compound, space group, system, theory, remark, result
clean rutile TiO2(110), -, "ordered monolayer of the phosphonic acid C11H26NO3P (R-PO(OH)2 → RPO3H* + H*, R = 11-aminoundecyl, H* on a surface anion), 3.49 molecules per nm², 2 per cell", BEEF-vdW on rev-vdW-DF2 geometries, "this kind of calculation missed its lab check; sensitive to the slab's thickness; such changes were mostly too negative; protons moved, so the layer isn't quite the equation's product", coating-induced vacuum level shift without band bending -2.21 eV
C-type (bixbyite) In2O3(111) without adsorbates, -, "surface In atom (bonded to 5 O; 0.9 Å below the adsorbate-free surface's top heavy atom) beside intact adsorbed MoF6, coverage 0.56 per nm²", r2SCAN+rVV10, "partly dissociated, with a bond stretched by over 18%; at best metastable, as a reacted form is lower; a bond of the surface opens", shortest In–O bond 2.11 Å; largest bonded In–O distance 2.20 Å
clausthalite (lead monoselenide), -, F(Se), r2SCAN+rVV10, -, Bader charge of the F atom in charge state +1 -0.82 e
non-crystalline Ta2O5 carrying 4.7 OH per nm² of surface, -, "surface O atom (bonded to H and Ta, and to Ta of the adsorbate; 2.2 Å below the adsorbate-free surface's top heavy atom) beside the adsorbed product of the step O-H* + Ta(NtBu)(NEt2)3 → O-Ta(NtBu)(NEt2)2* + HNEt2, coverage 0.79 per nm²", r2SCAN ΔSCF on r2SCAN+rVV10 geometries, "its lab check passed, but had no case like this; one small patch, and a learned potential made the glass; the surface is metastable, as it has a lower form; the product may have lower forms", "EB(O 1s) (adsorbate-free surface E_vac = 0, calibrated to one experimental line) 536.08 eV; O 1s binding energy shift relative to the substrate peak 0.85 eV; O 1s initial-state shift vs. the substrate line 0.06 eV; ΔBE_final(O 1s) vs. substrate peak 0.79 eV"
the reaction Zn(C2H5)* + WOF4* → Zn(C2H5)F* + WOF3* on W(110), -, -, optB88-vdW//rev-vdW-DF2, "the same calculation in rev-vdW-DF2 missed its lab check; a lower path, on which other bonds change too, may exist; only an estimate, as no saddle converged", activation energy relative to the separately adsorbed reactants 1.14 eV
bimolecular gas-phase exchange SiBr4 + AlI3 → SiBr3I + AlBrI2, -, -, transition-state theory with Eckart tunneling on ωB97M-V//ωB97X-D3(BJ), not checked against measurements, log10 of the fraction of collisions leading to reaction at 100 °C (high-pressure limit) -15.9; log10 of the fraction of collisions leading to reaction at 200 °C (high-pressure limit) -13.8; log10 of the fraction of collisions leading to reaction at 300 °C (high-pressure limit) -12.5; log10 of the fraction of collisions leading to reaction at 400 °C (high-pressure limit) -11.5
zinc-blende ZnSe, F-43m, "Li on Zn's site next to N on Se's site, in its lowest form at each charge", HSE, the pair may not be bound; not checked against measurements, "defect level E(-1/-2) − Ev, hydrostatic strain with ΔV/V₀ = -1.5% 1.010 eV; defect level E(-1/-2) − Ev, hydrostatic strain with ΔV/V₀ = +1.5% 1.086 eV; Ev-referenced -1/-2 charge-state transition energy at -2% biaxial strain in the (001) plane, most favourable orientation 0.953 eV; Ev-referenced -1/-2 charge-state transition energy at +2% biaxial strain in the (001) plane, most favourable orientation 0.996 eV; CTL (-1/-2) from the valence band edge at -1% strain, [110] uniaxial loading, most favourable orientation 0.992 eV; CTL (-1/-2) from the valence band edge at +1% strain, [110] uniaxial loading, most favourable orientation 1.035 eV"
hydrogen interstitial near the h-BN–1L WSe2 interface, -, "3.3 Å into the h-BN from interface 2, bonded to 1 N at charge +1, bonded to 2 B at charge -1", r2SCAN+rVV10, one site in one model; includes a wider rearrangement of the stack; not converged with the cell's size; the same calculation in HSE06 missed its lab check, "trap energy above the valence band of 1L WSe2, +1/-1 transition 1.18 eV"
amorphous 1:3:2 indium-gallium-zinc oxide, -, "Ga atom (bonded to 4 O; 3.44 Å from the defect) at an O vacancy holding two H (charge +2; as one H on metal and a hydroxyl; the missing O was bonded to 2 Ga and 2 Zn; nearest metals Zn at 1.5 Å, Ga at 1.9 Å, Zn at 2.2 Å, Ga at 2.3 Å and Ga at 3.3 Å)", LAK on r2SCAN geometries, such values missed their lab check; a learned potential made the glass, quadrupole interaction constant C_Q of the ⁷¹Ga nucleus -12.8 MHz
Ga-site-doped GaP (F-43m) with 3.9×10²⁰ Zn atoms per cm³ (1.56% of that sublattice), -, "periodic array of neutral dopants, at the undoped r2SCAN lattice, no spin-orbit coupling", r²SCAN, not checked against measurements, "energy of the VBM above the Fermi level for the undoped host at the same hole concentration, assuming rigid bands 0.137 eV; electronic density of states at EF from the undoped band structure, held rigid with the same number of valence band holes 4.3e+21 per eV per cm³"
pristine Pd(111), -, "surface Pd atom (bonded to 9 Pd, and to Ga of the adsorbate; level with the adsorbate-free surface's top heavy atom; one of 3 alike) beside reacted GaMe3 (split into CH3Ga (on Pd) and 2 × CH3 (on Pd)), coverage 0.95 per nm²", PBEsol ΔSCF on r2SCAN+rVV10 geometries, "its lab check passed, but had no case like this; other products may be lower", "EB(Pd 3d5/2) (EF = 0, calibrated to one experimental line) 335.29 eV; Pd 3d5/2 binding energy shift relative to the substrate peak 0.20 eV"
H_i near the nitrided SiO2/4H-SiC(11-20) interface, -, "4.9 Å into the amorphous SiO2 from interface 2, bonded to 1 O at charge +1, bonded to 1 Si at charge -1", r²SCAN, one site in one model; a metastable level in HSE06; the same calculation in HSE06 missed its lab check, Fermi level above the 4H-SiC VBM at which charge states +1 and 0 have equal formation energy 2.12 eV
bilayer of H-WSeTe (Te-W-Se from the bottom) on H-WSeTe (Se-W-Te from the bottom) in AbA CbC stacking, -, "sites lettered from the bottom, anions in capitals", rev-vdW-DF2, not checked against measurements, calculated band gap 1.28 eV
pristine Pt(111), -, "ordered monolayer of the phosphonic acid C6H6F9O3P (R-PO(OH)2 → RPO3H* + ½ H2, R = 1H,1H,2H,2H-perfluorohexyl), 3 molecules per nm², 1 per cell", rev-vdW-DF2, not checked against measurements, reaction energy per molecule relative to the uncoated surface and gas-phase molecules (negative = favorable) -1.21 eV; energy change per unit area on reaction of the gas with the uncoated surface (negative if energy is released) -3.6 eV/nm²; bare-surface work function Φ0 5.98 eV
TaSi2 (tantalum disilicide), "P6222, hexagonal", Bi(Ta), RPBE on r2SCAN geometries, not checked against measurements, dissolution energy of Bi with elemental bulk Bi and Ta as reference states 6.41 eV
amorphous phase of HfSiO4, -, "reaction Hf-O + CH3OH → Hf-OCH3 + H-O of one molecule with one Hf-O bond, at one 1.98 Å bond picked for a low transition state, with the attacked Hf bonded to 6 O, and the leaving O to 1 Si and 1 Hf at an angle of 142° to the bond", r2SCAN+rVV10, a learned potential made the glass; other bonds change too; the attacked bond doesn't fully break; a higher saddle may lie on the way, transition-state ΔZPE with respect to the free molecule and the bare glass 0.00 eV
orthorhombic Pmc2₁ MgZnO2 with Hf at 2.6×10²¹ cm⁻³ on 12.5% of Zn sites, -, "ordered alloy, periodic array of neutral dopants, at the undoped r2SCAN lattice, no spin-orbit coupling", r²SCAN, not checked against measurements; the host is distorted throughout the cell, "calculated mean in-gap impurity-band position ⟨EIB⟩ − E_VBM 2.61 eV; calculated bottom of the impurity band in the band gap, measured from the valence band maximum 1.99 eV; calculated maximum energy of the in-gap impurity band (IB), referenced to Ev 2.83 eV; filling fraction of the dopant-induced band in the gap 100 %; Hf site-projected character of the impurity band (IB) within the bandgap 2 %; contribution of the atoms neighboring Hf to the in-gap impurity band 2 %"
Sb2Te3 (diantimony tritelluride), "R-3m, rhombohedral", "tetradymite structure, in shear on (0001) along [2-1-10], other stresses relaxed", r2SCAN+rVV10, -, minimum eigenvalue of the acoustic tensor at 4.4% shear strain 2.8 GPa
amorphous indium gallium oxide with an atomic In:Ga ratio of 3:1, -, "Ga atom (bonded to 4 O at 1.82 to 1.89 Å), defect-free, quenched sample 7", r2SCAN with semicore states, "such values missed their lab check; a learned potential made the glass; the sign means little, as η is near 1", quadrupole interaction constant C_Q of the ⁷¹Ga nucleus 14.1 MHz
AuAl2 (gold dialuminide), "Fm-3m, cubic", "free-standing (110) slab, 0.85 nm thick,, 4 atomic layers, 300 K, current along [1-10]", RPBE on rescaled r2SCAN geometries, not checked against measurements, Sharvin conductance per width GSh/W at a Fermi-level offset of -0.2 eV 9.34 G₀/nm; Sharvin conductance per width GSh/W at a Fermi-level offset of -0.1 eV 8.35 G₀/nm; Sharvin conductance per width GSh/W at a Fermi-level offset of +0.1 eV 7.97 G₀/nm; Sharvin conductance per width GSh/W at a Fermi-level offset of +0.2 eV 7.46 G₀/nm
the reaction Rh(CH2CHCH2)(CO)* → Rh(CH2CHCH2)* + CO* on Si-terminated MnP-type RhSi(011) (axes b < a < c) precovered with 6.3 Cl per nm², -, 1.58 nm² cell, RPBE//rev-vdW-DF2, this method puts whole depositions too far uphill, ΔrE for separately adsorbed species -0.23 eV
an O vacancy near the interface of amorphous La2O3 on amorphous SiO2, -, "4.6 Å into the amorphous SiO2 from interface 2, at a site bonded to 2 Si", HSE, one site in one model; a metastable level; this method missed its lab check; includes rebonding, "charge transition level above the a-La2O3 VBM for -1 → 0, at the fixed geometry of the initial charge state 2.45 eV; lattice relaxation energy following the vertical -1 → 0 transition 2.21 eV; 1D configuration coordinate offset ΔQ, charge states 0/-1 7.2 amu^½ Å"
polar orthorhombic Hf0.5Zr0.5O2 (space group Pca2_1) with 3.12% of the cations replaced by Y and 1.56% of the anions replaced by H, -, "stress-free, one quasi-random Zr16Hf15YO63H cell, uniform polarization reversal through the tetragonal structure", r²SCAN, not checked against measurements, "transition-state energy for polarization switching, relative to the initial polar state 57.0 meV per formula unit; energy of the switched state relative to the initial state, with the dopant sites unchanged 7.7 meV per formula unit; Ps along c (ΔP/2) 49.9 μC/cm2"
amorphous indium gallium oxide with an atomic In:Ga ratio of 1:5, -, "O atom (bonded to 3 Ga; 3.68 Å from the defect) at an O vacancy holding one H (charge +1; as H on metal; the missing O was bonded to 3 Ga; nearest metals Ga at 1.7 Å, Ga at 2.1 Å, Ga at 2.2 Å, Ga at 3.4 Å and Ga at 3.6 Å)", r²SCAN, such values missed their lab check; a learned potential made the glass; the structure isn't a minimum in HSE06, ¹⁷O NMR quadrupolar coupling parameter C_Q 5.10 MHz; EFG tensor asymmetry 0.68